compound & space group & theory & elastic stiffness coefficient c11 [GPa] & elastic stiffness coefficient c12 [GPa] & elastic stiffness coefficient c13 [GPa] & elastic stiffness coefficient c33 [GPa] & elastic stiffness coefficient c44 [GPa] \\
\hline
tetragonal O4TiV & I-4m2, No. 119 & PET-OMat-S (machine-learned potential) & 103.9 & 330.9 & 127.4 & 187.9 & 43.20 \\